Computed values

* tetragonal AgCu2Mg (space group No. 119), neutral Cu-on-Ag antisite (CuAg), 32-atom cell, from the pure elements: DFT (PBEsol) ΔE_f 0.10 eV
* trigonal barium metatantalate (BaTa2O6) (space group No. 162), (11-20) slab, 5.3 Å film: DFT (r2SCAN) surface energy σ 0.76 J/m²
* Sc3S4 (space group P-1), Cl substituting for S (4-fold site), 1 in 16: DFT (r2SCAN) density of electronic states g(E) within roughly 0.4 eV on either side of the Fermi level 0.348 states/eV per atom
* orthorhombic ordered GaAs0.125Sb0.875 (space group No. 38), neutral As self-interstitial (As_{i}), 32-atom cell: DFT (r2SCAN) theoretical E_LUMO − E_HOMO 0.150 eV
* alpha-gallium oxide, (11-20) slab, 7.5 Å film: DFT-LDA IP 7.46 eV
* orthorhombic Hf2O8TiW (space group No. 35): DFT (PBEsol) bulk modulus B 232 GPa
* orthorhombic LaTe4Y3 (space group No. 65), neutral La-on-Y antisite (LaY) (site 1 of 2), 32-atom cell: DFT (PBEsol) density of electronic states g(E) within roughly 0.4 eV on either side of the Fermi level 0.613 states/eV per atom
* orthorhombic CaN2Ti (space group No. 59), (100) slab, 9.0 Å film: r2SCAN+rVV10 IP 3.84 eV
* tetragonal Cu2NiPt (space group No. 119): hybrid DFT (HSE06) (remark: doubtful: the average over energy may be far from the value at the Fermi level itself, and can even change the other way) density of electronic states g(E) within roughly 0.4 eV on either side of the Fermi level 0.572 states/eV per atom
* SnGe3Si2N8 (space group C2/m), neutral Si-on-Ge antisite (6-fold site), 28-atom cell, from the pure elements: PBEsol+D3(BJ) (remark: doubtful: it includes the strain energy of another functional's geometry) ΔE_f -2.45 eV
* RbAgInCl6 (space group C2), neutral He interstitial, 27-atom cell, from the pure elements: DFT (PBEsol) ΔE_f 0.07 eV
* Cd3HgS2Te2 (space group P3m1), (11-20) surface, 10.9 Å film: hybrid DFT (HSE06) E_vac − E_CBM 3.94 eV